Calculated properties

## tetragonal (P42/nmc) ZrO$_{2}$ co-doped with Y on 12.5% and Si on 6.25% of the cation sites, with compensating vacancies on 3.12% of the O sites, zero external stress, random alloy modelled by one Zr$_{26}$Y$_{4}$Si$_{2}$O$_{62}$ SQS
HSE06 results
remark: not checked against measurements; the tetragonal cell is distorted, and is tetragonal only on average
shortest edge of the pseudocubic cell: 5.134 Å
middle edge of the pseudocubic cell: 5.137 Å
longest edge of the pseudocubic cell: 5.147 Å

## P21/c monoclinic phase of Hf$_{0.5}$Zr$_{0.5}$O$_{2}$ with Tm dopants at 6.25% of cation sites and charge-neutralizing O vacancies at 1.56% of sites, zero external stress, random alloy modelled by one Hf$_{15}$Zr$_{15}$Tm$_{2}$O$_{63}$ SQS
PBEsol results
remark: not checked against measurements
shortest edge of the pseudocubic cell: 5.142 Å
middle edge of the pseudocubic cell: 5.197 Å
longest edge of the pseudocubic cell: 5.304 Å

## antipolar orthorhombic ZrO$_{2}$ (Pbca) with Al substituting 12.5% of cation sites and 3.12% compensating O-site vacancies, dopants ordered plane by plane into adjacent cation planes perpendicular to the polar phase's c axis, Zr$_{28}$Al$_{4}$O$_{62}$ supercell, zero stress
r2SCAN+rVV10 results
remark: not checked against measurements
shortest edge of the pseudocubic cell: 4.999 Å
middle edge of the pseudocubic cell: 5.033 Å
longest edge of the pseudocubic cell: 5.207 Å

## P21/c monoclinic HfO$_{2}$ with cation-site La (3.12%) and anion-site H (1.56%), zero external stress, random alloy modelled by one Hf$_{31}$LaO$_{63}$H SQS
r2SCAN+rVV10 results
remark: not checked against measurements
shortest edge of the pseudocubic cell: 5.109 Å
middle edge of the pseudocubic cell: 5.197 Å
longest edge of the pseudocubic cell: 5.268 Å

## Mg-W co-doped m-HfO$_{2}$ (P21/c), 6.25 cat% Mg and 6.25 cat% W, zero external stress, random alloy modelled by one Hf$_{28}$Mg$_{2}$W$_{2}$O$_{64}$ SQS
HSE06 results
remark: not checked against measurements
shortest edge of the pseudocubic cell: 5.110 Å
middle edge of the pseudocubic cell: 5.149 Å
longest edge of the pseudocubic cell: 5.291 Å

## Sr-W co-doped m-Hf$_{0.5}$Zr$_{0.5}$O$_{2}$ (P21/c), 6.25 cat% Sr and 6.25 cat% W, zero external stress, random alloy modelled by one Hf$_{14}$Zr$_{14}$Sr$_{2}$W$_{2}$O$_{64}$ SQS
HSE06 results
remark: not checked against measurements
shortest edge of the pseudocubic cell: 5.167 Å
middle edge of the pseudocubic cell: 5.199 Å
longest edge of the pseudocubic cell: 5.346 Å

## polar orthorhombic (Pca21) HfO2 with Y on 6.25% of the cation sites and Ta on 6.25% of the cation sites, clamped to the polar phase's (001) plane at 0% biaxial strain, in its own lowest orientation, one quasi-random Hf28Y2Ta2O64 cell
r2SCAN+rVV10 results
remark: not checked against measurements
shortest edge of the pseudocubic cell: 5.030 Å
middle edge of the pseudocubic cell: 5.056 Å
longest edge of the pseudocubic cell: 5.239 Å

## non-polar orthorhombic (Pbcn) HfO2 with Sc on 3.12% of the cation sites and V on 3.12% of the cation sites, stress-free, one quasi-random Hf30ScVO64 cell
r2SCAN+rVV10 results
remark: not checked against measurements
shortest edge of the pseudocubic cell: 4.890 Å
middle edge of the pseudocubic cell: 5.185 Å
longest edge of the pseudocubic cell: 5.703 Å

## antipolar orthorhombic (Pbca) HfO2 with Sc on 6.25% of the cation sites and compensating vacancies on 1.56% of the O sites, clamped to the polar phase's (001) plane at +2% biaxial strain, in its own lowest orientation, one quasi-random Hf30Sc2O63 cell
PBEsol results
remark: not checked against measurements
shortest edge of the pseudocubic cell: 4.920 Å
middle edge of the pseudocubic cell: 5.118 Å
longest edge of the pseudocubic cell: 5.326 Å

## antipolar orthorhombic (Pbca) HfO$_{2}$ doped with 6.25 cat.% Y, charge-compensated by oxygen vacancies on 1.56% of the O sites, ε$_{xx}$ = ε$_{yy}$ = +3% referred to the polar phase's (111) plane, this phase's own lowest-energy orientation, one SQS realization, Hf$_{30}$Y$_{2}$O$_{63}$
r2SCAN+rVV10 results
remark: not checked against measurements
shortest edge of the pseudocubic cell: 5.112 Å
middle edge of the pseudocubic cell: 5.127 Å
longest edge of the pseudocubic cell: 5.284 Å

## Sr-Ta co-doped m-HfO$_{2}$ (P21/c), 6.25 cat% Sr and 12.5 cat% Ta, zero external stress, random alloy modelled by one Hf$_{26}$Ta$_{4}$Sr$_{2}$O$_{64}$ SQS
r2SCAN results
remark: not checked against measurements
shortest edge of the pseudocubic cell: 5.138 Å
middle edge of the pseudocubic cell: 5.198 Å
longest edge of the pseudocubic cell: 5.302 Å

## P21/c monoclinic Hf$_{0.5}$Zr$_{0.5}$O$_{2}$ with cation-site Sc (6.25%) and anion-site Cl (3.12%), zero external stress, random alloy modelled by one Hf$_{15}$Zr$_{15}$Sc$_{2}$O$_{62}$Cl$_{2}$ SQS
LDA results
remark: not checked against measurements
shortest edge of the pseudocubic cell: 5.077 Å
middle edge of the pseudocubic cell: 5.194 Å
longest edge of the pseudocubic cell: 5.203 Å

## lanthanum and niobium co-doped ZrO$_{2}$, antipolar orthorhombic phase (Pbca), at 6.25% and 6.25% of cation sites, respectively, ε$_{xx}$ = ε$_{yy}$ = -2% referred to the polar phase's (001) plane, this phase's own lowest-energy orientation, one SQS realization, Zr$_{28}$La$_{2}$Nb$_{2}$O$_{64}$
r2SCAN results
remark: not checked against measurements
shortest edge of the pseudocubic cell: 5.006 Å
middle edge of the pseudocubic cell: 5.206 Å
longest edge of the pseudocubic cell: 5.292 Å

## P21/c monoclinic phase of Hf$_{0.5}$Zr$_{0.5}$O$_{2}$ with Tb dopants at 6.25% of cation sites and charge-neutralizing O vacancies at 1.56% of sites, zero external stress, random alloy modelled by one Hf$_{15}$Zr$_{15}$Tb$_{2}$O$_{63}$ SQS
PBEsol results
remark: not checked against measurements
shortest edge of the pseudocubic cell: 5.150 Å
middle edge of the pseudocubic cell: 5.202 Å
longest edge of the pseudocubic cell: 5.313 Å

## non-polar orthorhombic (Pbcn) HfO2 with S on 6.25% of the anion sites, Hf$_{32}$O$_{60}$S$_{4}$ supercell, zero stress
r2SCAN results
remark: not checked against measurements
shortest edge of the pseudocubic cell: 5.004 Å
middle edge of the pseudocubic cell: 5.265 Å
longest edge of the pseudocubic cell: 5.739 Å

## monoclinic (P21/c) HfO2 with Sc on 3.12% of the cation sites and P on 3.12% of the cation sites, stress-free, one quasi-random Hf30ScPO64 cell
LDA results
remark: not checked against measurements
shortest edge of the pseudocubic cell: 5.056 Å
middle edge of the pseudocubic cell: 5.121 Å
longest edge of the pseudocubic cell: 5.260 Å

## barium and niobium co-doped tetragonal-phase Hf$_{0.5}$Zr$_{0.5}$O$_{2}$ (P42/nmc), at 6.25% and 12.5% of cation sites, respectively, zero external stress, random alloy modelled by one Hf$_{13}$Zr$_{13}$Nb$_{4}$Ba$_{2}$O$_{64}$ SQS
HSE06 results
remark: not checked against measurements; the tetragonal cell is distorted, and is tetragonal only on average
shortest edge of the pseudocubic cell: 5.090 Å
middle edge of the pseudocubic cell: 5.200 Å
longest edge of the pseudocubic cell: 5.447 Å

## antipolar orthorhombic (Pbca) ZrO2 with Ca on 3.12% of the cation sites and W on 3.12% of the cation sites, stress-free, one quasi-random Zr30CaWO64 cell
r2SCAN+rVV10 results
remark: not checked against measurements
shortest edge of the pseudocubic cell: 5.035 Å
middle edge of the pseudocubic cell: 5.088 Å
longest edge of the pseudocubic cell: 5.259 Å

## antipolar orthorhombic (Pbca) HfO$_{2}$ doped with 12.5 cat.% Al, charge-compensated by oxygen vacancies on 3.12% of the O sites, ε$_{xx}$ = ε$_{yy}$ = 0% referred to the polar phase's (111) plane, this phase's own lowest-energy orientation, one SQS realization, Hf$_{28}$Al$_{4}$O$_{62}$
r2SCAN results
remark: not checked against measurements
shortest edge of the pseudocubic cell: 4.986 Å
middle edge of the pseudocubic cell: 5.032 Å
longest edge of the pseudocubic cell: 5.221 Å

## Hf$_{0.5}$Zr$_{0.5}$O$_{2}$ in the tetragonal P42/nmc phase with 6.25% tin substitution on the cation sublattice, ε$_{xx}$ = ε$_{yy}$ = +2% referred to the polar phase's (111) plane, this phase's own lowest-energy orientation, one SQS realization, Hf$_{15}$Zr$_{15}$Sn$_{2}$O$_{64}$
r2SCAN+rVV10 results
remark: not checked against measurements; the tetragonal cell is distorted, and is tetragonal only on average
shortest edge of the pseudocubic cell: 5.088 Å
middle edge of the pseudocubic cell: 5.100 Å
longest edge of the pseudocubic cell: 5.242 Å

## monoclinic (P21/c) HfO2 with Tb on 6.25% of the cation sites and compensating vacancies on 1.56% of the O sites, stress-free, one quasi-random Hf30Tb2O63 cell
HSE06 results
remark: not checked against measurements
shortest edge of the pseudocubic cell: 5.164 Å
middle edge of the pseudocubic cell: 5.187 Å
longest edge of the pseudocubic cell: 5.328 Å